* Pm2AsS (space group I41/amd, No. 141): the filling of voids (a learned potential's choice of filling) fluorine atoms accommodated per host formula unit 1